Simulation summary

We ran optB86b-vdW on the AbC BaC structure of the antiparallel (AP) bilayer with MgBr₂ above HfSe₂ (registry given bottom first, anions in caps, strained to a shared lattice constant a) (remark: not checked against measurements; sensitive to the choice of valence shells) and found that its energy relative to AbC AcB stacking is 7.82 meV per unit cell and its interlayer spacing between the facing atomic planes is 3.250 Å.
We ran HSE06-D3(BJ) on r2SCAN+rVV10 geometries on a HfSe₂-supported ZrSSe layer (Se-Zr-S upward) in AbC BaC registry (registry given bottom first, anions in caps, strained to a shared lattice constant a) (remark: not checked against measurements; sensitive to the layer spacing, which this method didn't relax) and found that its energy relative to AbC AcB stacking is -1.26 meV per unit cell.
When a HfSSe (Se-Hf-S from the bottom) on ZrS₂ bilayer with the ZrS₂ layer on AbC and the HfSSe layer on CbA sites (registry given bottom first, anions in caps, strained to a shared lattice constant a) is calculated with HSE06-D3(BJ) on r2SCAN+rVV10 geometries (remark: not checked against measurements; sensitive to the layer spacing, which this method didn't relax), the energy relative to AbC AcB stacking is 106.67 meV per unit cell.
We ran HSE06-D3(BJ) on r2SCAN+rVV10 geometries on a HfSSe/SnS₂ van der Waals bilayer midway between AbC AcB and AbC BaC stacking, upper HfSSe layer with Se facing SnS₂, S facing vacuum and Hf in between (registry given bottom first, anions in caps, strained to a shared lattice constant a) (remark: not checked against measurements; sensitive to the layer spacing, which this method didn't relax) and found that its energy relative to AbC AcB stacking is 16.11 meV per unit cell.
When a SnSSe/ZrSe₂ van der Waals bilayer midway between AbC AcB and AbC BaC stacking, upper SnSSe layer with S facing ZrSe₂, Se facing vacuum and Sn in between (registry given bottom first, anions in caps, strained to a shared lattice constant a) is calculated with HSE06-D3(BJ) on r2SCAN+rVV10 geometries (remark: not checked against measurements; sensitive to the layer spacing, which this method didn't relax), the energy relative to AbC AcB stacking is 31.57 meV per unit cell.
When a MgBr₂ layer stacked antiparallel on ZrSe₂ in the stacking midway between AbC AcB and AbC BaC (registry given bottom first, anions in caps, strained to a shared lattice constant a) is calculated with optB86b-vdW (remark: not checked against measurements; sensitive to the choice of valence shells), the energy relative to AbC AcB stacking is 16.71 meV per unit cell and the interlayer spacing between the facing atomic planes is 3.296 Å.
We ran LDA on a SnSSe (Se-Sn-S from the bottom) on SnS₂ bilayer with the SnS₂ layer on AbC and the SnSSe layer on CbA sites (registry given bottom first, anions in caps, strained to a shared lattice constant a) (remark: not checked against measurements) and found that its energy relative to AbC AcB stacking is 87.97 meV per unit cell, its interlayer spacing between the facing atomic planes is 3.704 Å and its electrostatic potential step (vacuum above minus below) is -318.8 mV.
We ran rev-vdW-DF2 on an antiparallel bilayer of CdI2-type ZnI2 midway between AbC AcB and AbC BaC stacking (stacking listed bottom to top, anions in uppercase) (remark: not checked against measurements; sensitive to the choice of valence shells) and found that its energy relative to AbC AcB stacking is 15.51 meV per unit cell and its interlayer spacing between the facing atomic planes is 3.618 Å.